compound & symmetry & system & theory & remark & result \\
\hline
Cd1 O2 Sn1 & P4/nmm & at a pressure of 0.5 GPa & r²SCAN+D3(BJ) & - & direction-averaged hole mass m$_{h}$ (harmonic mean) 0.626 m_e \\
alpha-Si$_{3}$N$_{4}$ & - & uniaxial [11$\bar{2}$0] strain of -1.5% & GFN1-xTB (tight binding) & doubtful & direction-averaged hole mass m$_{h}$ (harmonic mean) 2.471 m_e \\
Al1 N2 Sc1 & P4/mmm & +1.6% biaxial (110) strain at constant perpendicular cell length & r2SCAN meta-GGA & - & direction-averaged hole mass m$_{h}$ (harmonic mean) 0.329 m_e; energy difference ΔE with respect to the unstrained lattice 7.980 meV/atom; average in-plane normal stress (+ tensile, − compressive) 8.059 GPa \\
Mo3 S8 W1 & Pmm2 & +2% (010) biaxial strain & rev-vdW-DF2 & - & direction-averaged hole mass m$_{h}$ (harmonic mean) 0.677 m_e; energy difference ΔE with respect to the unstrained lattice 11.49 meV/atom; average in-plane normal stress (+ tensile, − compressive) 5.155 GPa \\